| Compound | Space group | Case | Method | Result |
|---|---|---|---|---|
| TiGe2 | - | (010) film, about 11 Å thick, with Al for the outermost Ge | DFT (PBEsol) | density of states within about 0.2 eV of the Fermi level 0.706 states/eV per atom |
| NiSi | - | (100) film, about 10 Å thick, with Ge for the outermost Si | DFT (PBE) | density of states within about 0.2 eV of the Fermi level 0.415 states/eV per atom |
| tetragonal WGeSi(100) surface | P4/nmm, tetragonal | thickness t = 6.5 Å | DFT (PBE) | density of states within about 0.2 eV of the Fermi level 0.724 states/eV per atom |
| MgO | - | (001) film, about 10 Å thick, with Ni for the outermost Mg | optB86b-vdW | density of states within about 0.2 eV of the Fermi level 0.278 states/eV per atom; spin polarisation near the Fermi level -57.62 %; largest spin moment on one atom 1.343 μB |
| tetragonal ordered K0.5Na0.5Au(110) surface | P4/mmm, tetragonal | thickness t = 10.7 Å | RPBE | density of states within about 0.2 eV of the Fermi level 0.202 states/eV per atom |
| tetragonal Hf2Si | I4/mcm, tetragonal | - | DFT (PBEsol) | density of states within about 0.2 eV of the Fermi level 0.400 states/eV per atom |
| hexagonal VSe(10-10) surface | P6_3/mmc, hexagonal | thickness t = 15.8 Å | DFT (PBEsol) | density of states within about 0.2 eV of the Fermi level 1.061 states/eV per atom; spin polarisation near the Fermi level 49.78 %; largest spin moment on one atom 1.758 μB |
| trigonal Zn2SrAsSb | P3m1, trigonal | - | DFT (PBEsol) | density of states within about 0.2 eV of the Fermi level 0.039 states/eV per atom |